When trigonal CdZn₅Se₂Te₄ (P3m1) is calculated with MVS, the CBM effective mass is 0.22 m_0.

When tetragonal Cu₂SnGaP₄ (I4̄) is calculated with MACE-MPA-0 (machine-learned potential), the cell volume per atom is 20.7 Å^3/atom.

We ran DFT (r2SCAN) on orthorhombic In₄AuSbAs₄ (Imm2) and found that its calculated bandgap energy is 0.00 eV.

We ran DFT (PBEsol) on CsLaS2 (P63/mmc) and found that its ρ is 4.441 g/cc, its mean nearest-neighbour (NN) spacing is 3.039 angstrom, its unit-cell parameter a is 4.281 angstrom, its cell length c is 15.83 angstrom and its average La-site bond length (6 nearest neighbors) is 2.889 angstrom.